DFT (LDA) run on ordered Sn0.5Ge0.5Te (Pm) (remark: doubtful: it includes the strain energy of another functional's geometry) finished: mixing energy relative to GeTe and SnTe in the P3m1 structure = 7.081 meV atom⁻¹
DFT-PBEsol run on F4MgRbTl (I4mm), biaxially strained by -2.4% in the (001) plane finished: ε(0) = 13.4
WC run on CdMg2SSe2 (Imm2) finished: mean atomic volume = 25.8 Å³/atom
DFT (r2SCAN) run on cubic Na3Sb (Fm-3m), +0.75% biaxial strain in the (001) plane finished: mass density = 3.064 g/cm^3, mean nearest-neighbour (NN) spacing = 3.226 Å, shortest bond length from Sb to its first coordination sphere = 3.226 Å, longest Sb bond length in the first coordination shell = 3.226 Å, lattice strain Δd/d0 of the (001) planes = -1.128 %; vs experimental value: unstrained Na3Sb (hexagonal, P63/mmc): density 2.67 g/cm³ (calculated from crystal structure)
DFT (r2SCAN) run on AsBrCl5Cs2Na (I4mm) (remark: doubtful) finished: mh* (harmonic average over directions) = 2.261 m_e
DFT (r2SCAN) run on ordered Ga0.5In0.5S (R3m) finished: mass density = 4.499 g/cm^3, mean nearest-neighbour (NN) spacing = 2.651 Å, unit cell dimension a = 3.802 Å, cell parameter along the c axis = 22.00 Å, mean Ga-site bond distance (CN = 6) = 3.108 Å
PET-MAD-S 1.6+D3(BJ) (machine-learned potential) run on Cu2In2S3Te (C2) finished: lowest ω_opt(Γ) (< 0 if imaginary) = 59.91 1/cm
DFT-PBEsol run on Ge2IrLaPd (I-4m2) finished: mean atomic volume = 18.6 Å³/atom
MACE-MPA-0 (machine-learned potential) run on Ba2EuCaMg2 (I4/mmm) (remark: not the ground state; without LO-TO splitting) finished: ω_max(Γ) = 153 1/cm
hybrid DFT (HSE06) run on Sr2Ca2Mg2Sb2AsP (Cm) finished: mean atomic volume = 28.7 Å³/atom
WC run on ordered Cs0.5Rb1.5Se (P-4m2) finished: mean atomic volume = 43.6 Å³/atom
B3LYP run on Al3In2P3Sb2 (R3m) finished: calculated lowest direct band-gap energy E_dir = 0.833 eV
PET-OMat-S (machine-learned potential) run on GaPtTa (P6_3/mmc) finished: arithmetic mean of the Voigt and Reuss shear moduli = 62.82 GPa, isotropic Young's modulus in the Voigt–Reuss–Hill (VRH) scheme = 170.0 GPa, C11 = 317.1 GPa, C12 = 156.0 GPa, C13 = 139.2 GPa, C33 = 248.8 GPa
HSEsol run on AlFe6GaSi4 (I4/mmm), uniaxial [001] strain of -1.5% finished: mean atomic volume = 10.1 Å³/atom
SevenNet-l3i5 (machine-learned potential) run on NOTa4 (I-4m2) finished: E_f = -0.90 eV/atom
HSE06+D3 run on AuPS2 (Cm), under uniaxial strain of +2.4% in the [001] direction, other dimensions fixed finished: calculated band gap = 0.95 eV